Formula & System & Theory & Remark & Result \\
\hline
Ge–O bond cleavage in GeF$_{3}$-OGe(OH)$_{3}$ (a cluster model of GeO$_{2}$) by F⁻ in aqueous solution & 1 M etchant, 3 more waters treated explicitly, associative channel & ωB97M-V/C-PCM//B3LYP-D4 & this method missed its lab check; the change with temperature is unreliable & log₁₀(k$_{TST}$/s⁻¹) per bond (80 °C, [etchant] = 1 M) 6.6 \\
TiF$_{4}$ on the hydroxylated (0001) face of alpha-phase Al$_{2}$O$_{3}$ bearing 15.3 bridging OH nm⁻² & molecular adsorption, coverage 0.73 nm⁻² & rev-vdW-DF2//r²SCAN+rVV10 & not checked against measurements & energy of adsorption, negative when adsorption is favorable -1.01 eV \\